Simulation summary

compound, case, method, remark, result
calcium–lead neutral-atom pair in isolation, "lowest-energy state found, classical scattering from the repulsive branch, as a function of c.m. collision energy", scalar-relativistic MP2, not checked against measurements, momentum-transfer cross section (at 100 eV) 5.05 Å²; momentum-transfer cross section (at 300 eV) 3.04 Å²; momentum-transfer cross section (at 1000 eV) 1.62 Å²; momentum-transfer cross section (at 3000 eV) 0.841 Å²
an isolated pair of neutral Br and I atoms, "lowest electronic state found, classical scattering by the repulsive part of the potential, by centre-of-mass energy", scalar-relativistic Hartree-Fock, not checked against measurements, momentum-transfer cross section (at 100 eV) 5.44 Å²; momentum-transfer cross section (at 300 eV) 3.34 Å²; momentum-transfer cross section (at 1000 eV) 1.82 Å²; momentum-transfer cross section (at 3000 eV) 0.947 Å²
an isolated pair of neutral Cl and Cu atoms, "lowest electronic state found, classical scattering by the repulsive part of the potential, by centre-of-mass energy", scalar-relativistic r2SCAN, not checked against measurements, momentum-transfer cross section (at 100 eV) 2.97 Å²; momentum-transfer cross section (at 300 eV) 1.80 Å²; momentum-transfer cross section (at 1000 eV) 0.963 Å²; momentum-transfer cross section (at 3000 eV) 0.459 Å²
zinc–tantalum neutral-atom pair in isolation, "lowest-energy state found, classical scattering from the repulsive branch, as a function of c.m. collision energy", scalar-relativistic r2SCAN, not checked against measurements, momentum-transfer cross section (at 100 eV) 4.33 Å²; momentum-transfer cross section (at 300 eV) 2.77 Å²; momentum-transfer cross section (at 1000 eV) 1.60 Å²; momentum-transfer cross section (at 3000 eV) 0.903 Å²
sodium–bromine neutral-atom pair in isolation, "lowest-energy state found, classical scattering from the repulsive branch, as a function of c.m. collision energy", scalar-relativistic ωB97M-V, not checked against measurements, momentum-transfer cross section (at 100 eV) 3.10 Å²; momentum-transfer cross section (at 300 eV) 1.78 Å²; momentum-transfer cross section (at 1000 eV) 0.881 Å²; momentum-transfer cross section (at 3000 eV) 0.399 Å²
an isolated pair of neutral Ar and Ba atoms, "lowest electronic state found, classical scattering by the repulsive part of the potential, by centre-of-mass energy", scalar-relativistic ωB97M-V, not checked against measurements, momentum-transfer cross section (at 100 eV) 5.20 Å²; momentum-transfer cross section (at 300 eV) 3.00 Å²; momentum-transfer cross section (at 1000 eV) 1.44 Å²; momentum-transfer cross section (at 3000 eV) 0.703 Å²
copper–niobium neutral-atom pair in isolation, "lowest-energy state found, classical scattering from the repulsive branch, as a function of c.m. collision energy", scalar-relativistic PBE0, not checked against measurements, momentum-transfer cross section (at 100 eV) 3.84 Å²; momentum-transfer cross section (at 300 eV) 2.43 Å²; momentum-transfer cross section (at 1000 eV) 1.38 Å²; momentum-transfer cross section (at 3000 eV) 0.741 Å²
nickel–rhenium neutral-atom pair in isolation, "lowest-energy state found, classical scattering from the repulsive branch, as a function of c.m. collision energy", scalar-relativistic r2SCAN, not checked against measurements, momentum-transfer cross section (at 100 eV) 4.03 Å²; momentum-transfer cross section (at 300 eV) 2.67 Å²; momentum-transfer cross section (at 1000 eV) 1.57 Å²; momentum-transfer cross section (at 3000 eV) 0.887 Å²
an isolated pair of neutral Tc and La atoms, "lowest electronic state found, classical scattering by the repulsive part of the potential, by centre-of-mass energy", scalar-relativistic MP2, "not checked against measurements; far from CCSD(T), as second order isn't enough", momentum-transfer cross section (at 100 eV) 5.02 Å²; momentum-transfer cross section (at 300 eV) 3.42 Å²
titanium–vanadium neutral-atom pair in isolation, "lowest-energy state found, classical scattering from the repulsive branch, as a function of c.m. collision energy", scalar-relativistic CCSD(T), "not checked against measurements; less sure, as one determinant describes the pair poorly", momentum-transfer cross section (at 100 eV) 2.95 Å²; momentum-transfer cross section (at 300 eV) 1.81 Å²; momentum-transfer cross section (at 1000 eV) 0.976 Å²; momentum-transfer cross section (at 3000 eV) 0.469 Å²
boron–krypton neutral-atom pair in isolation, "lowest-energy state found, classical scattering from the repulsive branch, as a function of c.m. collision energy", scalar-relativistic MP2, not checked against measurements, momentum-transfer cross section (at 100 eV) 2.52 Å²; momentum-transfer cross section (at 300 eV) 1.32 Å²; momentum-transfer cross section (at 1000 eV) 0.569 Å²; momentum-transfer cross section (at 3000 eV) 0.229 Å²
cadmium–iodine neutral-atom pair in isolation, "lowest-energy state found, classical scattering from the repulsive branch, as a function of c.m. collision energy", scalar-relativistic CCSD(T), not checked against measurements, momentum-transfer cross section (at 100 eV) 5.54 Å²